## GaInSn₄ (space group Immm)
DFT (r2SCAN) results
shortest Sn–Sn distance: 3.10 angstrom
shortest In–Ga bond length: 3.11 angstrom

## AgK₄O₁₂Pu₃ (space group Im-3m)
DFT (r2SCAN) results
shortest Pu–O bond length: 1.86 angstrom
shortest Ag–O bond length: 2.41 angstrom
shortest K–O bond length: 3.02 angstrom

## Al₃SnY₄ (space group Pmm2)
DFT (r2SCAN) results
shortest Al–Al distance: 2.65 angstrom
shortest Al–Sn bond length: 2.74 angstrom
shortest Y–Al bond length: 3.13 angstrom
shortest Y–Sn bond length: 3.14 angstrom

## AuBa₈IrPt₂ (space group Cmmm)
DFT (r2SCAN) results
shortest Ba–Ir bond length: 3.06 angstrom
shortest Ba–Pt bond length: 3.12 angstrom
shortest Ba–Au bond length: 3.27 angstrom

## C₁₁H₁₀BrF₃N₂O₃S (space group P-1)
r²SCAN+rVV10 results
shortest C–H bond length: 1.08 angstrom
shortest C–N bond length: 1.33 angstrom
shortest C–F bond length: 1.34 angstrom
shortest O–S bond length: 1.45 angstrom
shortest N–Br bond length: 2.08 angstrom

## CaLaSi₂ (space group Cmcm)
DFT (r2SCAN) results
shortest Si–Si distance: 2.41 angstrom
shortest Ca–Si bond length: 3.10 angstrom
shortest La–Si bond length: 3.15 angstrom

## FSe₂ (space group P1)
r²SCAN+rVV10 results
shortest Se–F bond length: 1.89 angstrom
shortest Se–Se distance: 2.29 angstrom

## Cr5P4 (space group I4/m)
DFT (r2SCAN) results
shortest Cr–P bond length: 2.34 angstrom

## AgBi₃Li₂Se₆ (space group C2/m)
DFT (r2SCAN) results
shortest Li–Se bond length: 2.82 angstrom
shortest Ag–Se bond length: 2.85 angstrom
shortest Bi–Se bond length: 2.89 angstrom

## Ag3SnCl2F6 (space group C2/m)
DFT (r2SCAN) results
shortest Sn–F bond length: 1.97 angstrom
shortest Ag–F bond length: 2.44 angstrom
shortest Ag–Cl bond length: 2.47 angstrom

## HgMnO₈Tc₂ (space group P-3m1)
r²SCAN+U+rVV10 results
shortest Tc–O bond length: 1.69 angstrom
shortest Mn–O bond length: 2.11 angstrom
shortest Hg–O bond length: 3.06 angstrom

## CuMg₂ (space group I4/mcm)
DFT (r2SCAN) results
shortest Cu–Cu distance: 2.60 angstrom
shortest Mg–Cu bond length: 2.71 angstrom